First-principles data

r²SCAN gives KRbNaInF6 (space group F-43m) (remark: doubtful: the cell and its end members may not have kept one structure) a mixing energy relative to Rb2NaInF6 and K2NaInF6 in the Fm-3m structure of 0.980 meV/atom.